Calculated properties

At the r2SCAN level, an O atom (bonded to 2 In and 1 Zn; 3.24 Å from the defect) at an O vacancy (charge 0; the missing O was bonded to 1 Ga and 3 Zn; nearest metals Zn at 1.5 Å, Ga at 1.5 Å, Zn at 2.0 Å, Zn at 2.3 Å and Zn at 3.4 Å) in amorphous In-Ga-Zn oxide (In:Ga:Zn = 1:3:6) (remark: not checked against measurements; a learned potential made the glass; with the core hole its sign may differ) shows an initial-state O 1s binding-energy shift (relative to its element's mean in the defect-free film) of 0.02 eV and an initial-state O 1s binding-energy shift (relative to the same atom without the defect) of 0.23 eV.

According to ωB97M-V//ωB97X-D3(BJ), the electron-impact fragmentation of GaF2(OH) gas into the positive ion GaF2⁺ and the negative ion OH⁻ (remark: not checked against measurements) has a thermochemical threshold energy at 0 K of 11.73 eV.

According to DD-r2SCAN, a Sn dopant on an Al site in sapphire (aluminum(III) oxide) (lowest-energy configuration for each charge state) (remark: not checked against measurements) has a lowest principal value of the elastic dipole (positive if it expands the crystal) (charge +1, Fermi level at the valence band top) of 12.9 eV, a middle principal value of the elastic dipole (positive if it expands the crystal) (charge +1, Fermi level at the valence band top) of 12.9 eV and a highest principal value of the elastic dipole (positive if it expands the crystal) (charge +1, Fermi level at the valence band top) of 19.0 eV.

At the r2SCAN on r2SCAN+rVV10 geometries level, a surface O atom (bonded to 2 H and 3 Mg; donating an H bond to Cl, donating 2 H bonds to O; 0.2 Å above the adsorbate-free surface's top heavy atom) beside reacted HCl (split into Cl (with no bond to the surface) and H (on O)) on hydroxylated (111) surface of MgO with a bridging OH coverage of 13.1 nm⁻² (surface coverage 1.09 nm⁻²) (remark: other products may be lower) shows a Bader charge of O (ground state) of -1.44 e and a Bader charge of O (with the core hole, counting its charge) of -0.91 e.

According to rev-vdW-DF2, the reaction CH2CCHCCH* + O* → CHCCHCCH* + OH* on Mo(321) has a C-H distance in the transition state (breaking bond) of 1.46 Å, a H-O distance in the transition state (forming bond) of 1.23 Å, a magnitude of the transition state's imaginary frequency (rigid slab) of 1468 cm-1, a net Bader charge on the adsorbate in the transition state of -2.83 e and a zero-point correction to the forward barrier of -0.12 eV.

According to ωB97M-V//ωB97X-D3(BJ), gaseous AsMe2(iPr) (name: isopropyldimethylarsine) has a vertical ionization energy of 8.38 eV and an adiabatic ionization energy of 7.77 eV.

According to r2SCAN+rVV10, Hf0.5Zr0.5O2:Y,Sc (antipolar Pbca, Y = 3.12% of cations, Sc = 3.12% of cations, compensating V_O = 1.56% of O sites) (0 GPa, Hf15Zr15YScO63 quasirandom supercell, single configuration) has an effective coordination number of Sc of 5.9, a mean bond length of Sc of 2.119 Å, an effective coordination number of O of 3.4 and a mean bond length of O of 2.139 Å.

According to rev-vdW-DF2, the bond-breaking step that turns adsorbed AlFI2 into adsorbed AlI2 plus fluorine adatom on Al/Co-terminated CoAl(110) (remark: the barrier may be too low, as DFT didn't follow the whole path) has a Al-F distance in the transition state (breaking bond) of 2.91 Å, a magnitude of the transition state's imaginary frequency (rigid slab) of 99 cm-1, a net Bader charge on the adsorbate in the transition state of -0.79 e and a zero-point correction to the forward barrier of -0.04 eV.

At the B3LYP-D4/C-PCM with 12 explicit outer waters level, C5H2F6O2 in an aqueous medium (singlet, closed by a hydrogen bond from an acidic OH to another of its oxygens, protonated at carbonyl O; ligand, in any protonation state: hexafluoroacetylacetonate) shows a mean number of hydrogen bonds donated to the outer waters of 0.0 and a mean number of hydrogen bonds accepted from the outer waters of 1.7.

At the DD-PBE0 on HSE06 geometries level, a complex of a C dopant on an O site and a vacant O site in m-hafnium(IV) oxide (charge -1, spin 1/2, on the O site with 4 Hf at a mean 2.20 Å and the O site with 3 Hf at a mean 2.08 Å, about C1 symmetry, nucleus: Hf with 6 O at 2.09 to 2.29 Å and 1 C at 2.17 Å, 6.12 Å from the atom with the most spin) shows a net spin on the atom (in its Voronoi cell) of 0.015 electrons.

At the PBEsol level, a lone O ad-atom on Ru(0001) (remark: the same calculation in r2SCAN+rVV10 missed its lab check on barriers) shows a hopping diffusion barrier in the easiest direction of 0.724 eV.

According to PBEsol, orthorhombic antipolar ZrO2 (space group No. 61, Pbca) containing lanthanum on 12.5% and niobium on 12.5% of its cation sites (0 GPa, Zr24La4Nb4O64 quasirandom supercell, single configuration) (remark: not checked against measurements) has a shortest edge of the pseudocubic cell of 5.085 Å, a middle edge of the pseudocubic cell of 5.133 Å and a longest edge of the pseudocubic cell of 5.282 Å.